| Compound | Method | Remark | Log10 of the high-pressure rate constant in s⁻¹ (200 °C) | Log10 of the high-pressure rate constant in s⁻¹ (300 °C) | Log10 of the high-pressure rate constant in s⁻¹ (400 °C) |
|---|---|---|---|---|---|
| gas-phase reaction Ti(NEt2)4 → TiH(NEt2)3 + EtN=CHMe | transition-state theory on ωB97M-V//PBE0-D3(BJ) | not checked against measurements | -8.0 | -4.4 | -1.8 |